Calculated properties

We ran HSE06, as a correction to r2SCAN on the (001) surface of Sr3ONF [P21/m] and found that its HSE06 electron affinity is 0.20 eV and its HSE06 ionization potential of the most stable surface is 2.93 eV.